First-principles data

crystal; symmetry; system; method; remark; result
amorphous phase of In-Ga-Zn-O with 1:4:1 cation stoichiometry; -; O atom (neighbours Ga at 1.87 Å (which has 4 O), Ga at 1.90 Å (5 O), Zn at 2.00 Å (4 O)), melt-quench model no. 4, without defects, 1 eV smearing, energy calibration from the experimental ZnO peak position; r²SCAN with half a core hole; "such values missed their lab check; a learned potential made the glass"; "onset of the O K-edge absorption (where the cross-section reaches 0.25 Mb) 532.75 eV; centroid of the O K-edge absorption (over 528 to 548 eV) 539.05 eV; peak energy of the O K-edge absorption (1st of 3 peaks) 535.4 eV; peak energy of the O K-edge absorption (2nd of 3 peaks) 538.6 eV; peak energy of the O K-edge absorption (3rd of 3 peaks) 545.0 eV"
the aqueous cleavage of the In-O bond of InCl2(H2O)-OIn(OH)2(H2O) (a cluster model of In2O3) by HF with H3O⁺; -; 3 further explicit waters, etchant at 1 mol/L, its parts already together, a path on which the metal first binds the new group; PBE0-D3(BJ)/SMD//B3LYP-D4; "this method missed its lab check; the change with temperature is unreliable; the metal has fewer neighbors than in many solids, so may react far more easily than its film; the metal may hold too few waters; ωB97M-V's barriers on metals are below measured ones; forms with a further bridge, which can be much lower, were left out"; log10 of the Eyring rate per bond in s⁻¹ (80 °C, 1 mol/L of preassociated etchant) 7.2
reaction Al(N(CH3)2)2(dmap)* → Al(N(CH3)2)(dmap)* + N(CH3)2* on Al/Cu-terminated η2-CuAl(001) (axes b < c < a); -; dmap: 1-dimethylamino-2-propoxide; rev-vdW-DF2; this method missed its lab check; "activation barrier from the adsorbed reactant 1.30 eV; energy of the transition state relative to the gas-phase reactant -2.03 eV"
vapor-phase ligand metathesis of GeH3Cl with BH3 giving GeH4 and BH2Cl; -; -; PBE0-D3(BJ)//ωB97X-D3(BJ); not checked against measurements; activation enthalpy at 298 K (from separated reactants, singlet path) 22.3 kJ/mol
polar orthorhombic HfO2; Pca2_1; carbon–zirconium complex (C_O–Zr_Hf), charge -1, spin 1/2, on the O site with 4 Hf at a mean 2.18 Å, about C1 symmetry, nucleus: O with 4 Hf at 2.12 to 2.27 Å, 2.53 Å from the atom with the most spin; DD-PBE0 on HSE06 geometries; "this charge is never the stable one; the electron may be partly the host's own"; "isotropic ¹⁷O hyperfine coupling a -32.2 MHz; axial ¹⁷O hyperfine coupling b (A∥ = a + 2b) -10.3 MHz; quadrupole coupling eQVzz/h of ¹⁷O -1.14 MHz; net spin on the atom (in its Voronoi cell) 0.066 electrons"
hydroxylated (-111) surface of monoclinic ZrO2 with 4.5 bridging OH groups per nm²; -; "band of the Hf-Cl stretch of Cl bonded to Hf (mixed with the Hf-O stretch of O bonded to Hf and three Zr; one mode per cell) at the reacting site after the step O-H* + O-HfCl3* → (O)2HfCl2* + HCl (earlier: HfCl4 binds at O-H and loses Cl as HCl), in-plane cell area of 1.3 nm²"; DFT-PBEsol; "not checked against measurements; the product may have lower forms; less sure, as it couples to atoms that were held"; infrared intensity (per cell, field normal to the surface) 51 km/mol
beta-Ga2O3; C2/m; C on O's site next to a vacancy of O, on the O site with 3 Ga neighbours at a mean 1.91 Å and the O site with 4 Ga neighbours at a mean 2.01 Å, net spin 1 μB at charge +1 and 0 μB at charge 0, in a metastable form at charge +1; DFT-HSE06; "one charge is never the lowest (negative U); the host also self-traps holes; such values missed their lab check"; emission width at 0 K (hole capture at charge 0) 0.51 eV
Nb in place of one Ru atom 4.6 Å below the Ru(10-10) surface; -; -; r²SCAN+rVV10 on rescaled rev-vdW-DF2 geometries; the same calculation in rev-vdW-DF2 missed its lab check on pure metals; substitution energy (Nb taken from solid Nb, Ru returned to solid Ru) -0.64 eV